First-principles data

| compound | symmetry | case | functional | result |
|---|---|---|---|---|
| Cd$_2$SSe | P3m1 | - | DFT-PBEsol | a-axis lattice constant 4.216 Å; unit-cell edge length c 6.883 Å; density 5.265 g/cm^3; average nearest-neighbour interatomic distance 2.555 Å; shortest interatomic distance d$_{min}$ 2.527 Å |
| ZnCdO$_2$ | P3m1 | (11-20) facet, 6.8 Å thick | DFT-r2SCAN | E$_{vac}$ − E$_{CBM}$ 4.69 eV |